Si(001)–Si3N4 interface, added F atom (bonded to 1 N at 1.43 Å; 0.7 Å into the Si from the interface) at an N dangling bond (backed by two Si) with added F (charge 0; at the interface) in a stack by HSE06 (remark: one small model of the interface) => IAO partial charge on F in the ground state -0.23 e
SiO2/Si(001) system with nitrogen incorporation, added F atom (bonded to 1 Si at 1.58 Å; 5.1 Å into the amorphous SiO2 from the interface) at a Si dangling bond (backed by three O) with added F (charge 0; 5.6 Å into the amorphous SiO2 from the interface) in a stack by HSE06 (remark: one small model of the interface) => IAO partial charge on F in the ground state -0.54 e
model 3 of SiO2 on polar 4H-SiC surfaces, added F atom (bonded to 1 C at 1.43 Å; 0.7 Å into the amorphous SiO2 from the interface at the C face (000-1) of 4H-SiC) at a C dangling bond (backed by three Si) with added F (charge 0; at the interface at the C face (000-1) of 4H-SiC) in a stack by HSE06 (remark: one small model of the interface) => IAO partial charge on F in the ground state -0.32 e
a-Al2O3/a-In3GaZn2O8 stack, added F atom (bonded to 1 Zn at 2.07 Å and 1 In at 2.15 Å with an angle of 86°; 4.2 Å into the amorphous In3GaZn2O8 from the interface) at an O vacancy with added 2 F (charge 0; 6.6 Å into the amorphous In3GaZn2O8 from the interface) in a stack by HSE06 (remark: one small model of the interface; includes a wider rearrangement of the stack) => IAO partial charge on F in the ground state -0.63 e
a-SiO2/a-InGaZnO4 stack (model 2), added F atom (bonded to 1 Ga at 1.95 Å and 1 In at 2.14 Å with an angle of 144°; 3.5 Å into the amorphous InGaZnO4 from the interface) at an O vacancy with added 2 F (charge 0; 2.0 Å into the amorphous InGaZnO4 from the interface) in a stack by HSE06 (remark: one small model of the interface) => IAO partial charge on F in the ground state -0.52 e
amorphous HfO2 on amorphous In2O3, added F atom (bonded to 2 In at 2.09 to 2.15 Å with an angle of 109°; 1.5 Å into the amorphous In2O3 from the interface) at an O vacancy with added 2 F (charge 0; 0.8 Å into the amorphous In2O3 from the interface) in a stack by HSE06 (remark: one small model of the interface) => IAO partial charge on F in the ground state -0.52 e